Calculated properties

According to PBE0@PBE, rock-salt rubidium chloride(001) surface (slab thickness = 13.1 Å) has an ionization potential of 7.46 eV.
According to PBEsol, the (100) surface of Pb5S2Se3 (I4/mmm) (4.3 Å film) has an ionization potential of 4.82 eV.
According to PBE0@PBE, AgBiSCl2(100) surface (Cmcm) (slab thickness = 6.0 Å) has an ionization potential of 7.34 eV.
According to PBEsol+D3(BJ)-ATM, the (110) surface of zinc-blende AlAs (F-43m) (4.1 Å film) has an ionization potential of 5.61 eV. In experiments on AlAs (F-43m), the ionisation energy is 6 eV.
According to PBEsol, AlScGaN3(110) surface (I4mm) (slab thickness = 6.5 Å) has an ionization potential of 4.20 eV.
At the HSE06@PBE level, ZnHfSb2(11-20) surface (R3m) (slab thickness = 4.5 Å) shows an ionization potential of 5.26 eV.
According to PBE0@PBE, the (100) face of K2S3 (dipotassium trisulfide) (Cmc2_1) (slab thickness = 7.1 Å) has an ionization potential of 5.73 eV.
At the RPBE level, ordered Sc0.5Al0.5N(101) surface (I4_1/amd) (slab thickness = 7.7 Å) shows an ionization potential of 3.20 eV.
According to PBEsol, V_Se× (site 2 of 3) in a sheet of GaSe (gallium monoselenide) (supercell of 36 atoms) has an ionization potential of 5.48 eV.
At the PW91 level, MgZnNF(11-20) surface (P-6m2) (slab thickness = 3.5 Å) shows an ionization potential of 5.25 eV.
At the PBE level, ordered InP0.4As0.4Sb0.2(100) surface (I-4m2) (slab thickness = 4.3 Å) shows an ionization potential of 4.74 eV.
According to PBEsol+D3(BJ), Ga2AlAs2Sb(010) surface (Imm2) (slab thickness = 10.3 Å) has an ionization potential of 4.78 eV.
According to WC, a two-dimensional (2D) nanosheet of BiSbTeSe2 (remark: doubtful) has an ionization potential of 5.37 eV.
At the r2SCAN+D3(BJ) level, a sheet of orthorhombic SiP2 (Pbam) (1 layer) shows an ionization potential of 5.88 eV.
According to PBE, GaAl2PAs2(010) surface (Imm2) (slab thickness = 18.0 Å) has an ionization potential of 5.25 eV.
According to HSE06, the (11-20) surface of Al2AsSb (P3m1) (8.4 Å film) has an ionization potential of 5.56 eV.
At the HSE06@PBE level, Te_Se (site 3 of 3) in a sheet of Hf2SnS3Se3 (1 of 9 replaced) shows an ionization potential of 6.17 eV.
At the HSE03 level, the (001) surface of rock-salt AgCl (Fm-3m) (5.4 Å film) shows an ionization potential of 6.49 eV. As measured, AgCl (Fm-3m) has an ionisation energy of 7.55 eV (UPS).
According to r2SCAN, the (010) face of In2O3 (indium sesquioxide) (Pbcn) (slab thickness = 8.3 Å) has an ionization potential of 6.52 eV. As measured, In2O3 (Ia-3) has an ionisation energy of 8.15 eV.
According to PBE, the (11-20) surface of InGaBi2 (P3m1) (6.9 Å film) has an ionization potential of 4.24 eV.
According to revPBE, CuPt-ordered InP0.5As0.5(11-20) surface (slab thickness = 8.4 Å) has an ionization potential of 4.94 eV.
According to PBE+D3(BJ), a two-dimensional (2D) nanosheet of ordered In0.75Ga0.25Se (Cm) (2L) (remark: doubtful) has an ionization potential of 5.69 eV.
According to HSE06@PBE, ordered ZnSe0.5Te0.5(11-20) surface (P3m1) (slab thickness = 8.3 Å) has an ionization potential of 6.02 eV.
According to r2SCAN, S_I in a sheet of ZnI2 (zinc(II) iodide) (1 of 24 replaced) has an ionization potential of 6.30 eV.
At the r2SCAN+rVV10 level, a two-dimensional (2D) nanosheet of FeOCl-type hafnium chloronitride (1 monolayer) shows an ionization potential of 6.42 eV.
At the PBE+D3 level, the (11-20) surface of HgCd2S2Se (P3m1) (8.4 Å film) shows an ionization potential of 5.69 eV.
At the PBE level, the (11-20) surface of Ga3Al2As2Sb3 (R3m) (6.4 Å film) shows an ionization potential of 4.88 eV.
At the HSE06@PBE level, hexagonal zinc telluride(11-20) surface (P6_3mc) (slab thickness = 8.5 Å) shows an ionization potential of 5.80 eV. In the lab, ZnTe (cubic) shows an ionisation energy of 5.76 eV (298 K, photoelectric threshold).
At the PBE level, the (010) surface of InAlPAs (Pm) (14.3 Å film) shows an ionization potential of 5.12 eV.
According to PBEsol, the (110) surface of ThSiO4 (I41/amd) (12.6 Å film) has an ionization potential of 7.08 eV.
According to HSE06, GeSi2N4(010) surface (P2_1/m) (slab thickness = 7.4 Å) has an ionization potential of 6.65 eV.
According to HSEsol, the (010) surface of HfTiO4 (P21212) (5.1 Å film) has an ionization potential of 7.87 eV.